oxygen vacancy near the Si4O5N2/Si(001) interface, 0.3 Å into the amorphous Si4O5N2 from interface 1, total charge 0, reaction: Si-Si + NH3 → Si-NH2 + H-Si; HSE06 hybrid DFT (remark: one path at one site in one model; an end point may not be fully relaxed; the path dips below its start; not checked against measurements); energy of the initial state relative to the neutral site alone and NH3 in the gas: 0.02 eV
bare a-InGaZnO4, F atom (bonded to Xe, and to Ga of the surface) of intact adsorbed XeF2, adsorbed at an areal density of 0.86/nm²; r2SCAN ΔSCF on r2SCAN+rVV10 geometries (remark: not checked against measurements; one small patch, and a learned potential made the glass; at best metastable, as a reacted form is lower); initial-state part of the F 1s shift (relative to F bonded to Xe in gaseous XeF2): 1.88 eV